DFT results

Mg3Au (P63/mmc, hexagonal), -0.8% biaxial strain in the (0001) plane | optB88-vdW | density of states within about 0.2 eV of the Fermi level 0.264 states/eV per atom | energy relative to the unstrained cell 1.256 meV/atom | mean in-plane stress, positive in tension -1.214 GPa
BaLaSi4 (P2/m, monoclinic) | PBEsol | density of states within about 0.2 eV of the Fermi level 0.494 states/eV per atom
SiC (Cm, monoclinic) | PBEsol | density of states within about 0.2 eV of the Fermi level 0.172 states/eV per atom
In4P3N (P-43m) | PBE (remark: doubtful) | density of states within about 0.2 eV of the Fermi level 0.030 states/eV per atom
PtSeTe (P3m1, trigonal) | vdW-DF-cx | density of states within about 0.2 eV of the Fermi level 0.335 states/eV per atom | mean Fermi velocity 5.438 10⁵ m/s
cubic perovskite BaNbO3 (Pm-3m) | LDA | density of states within about 0.2 eV of the Fermi level 0.258 states/eV per atom
Cu3Sb2 (Pn-3m, cubic) | PBE | density of states within about 0.2 eV of the Fermi level 0.584 states/eV per atom
ZrVC2 (R-3m), -3.6% uniaxial strain along [11-20] | r²SCAN | density of states within about 0.2 eV of the Fermi level 0.424 states/eV per atom | mean Fermi velocity 4.226 10⁵ m/s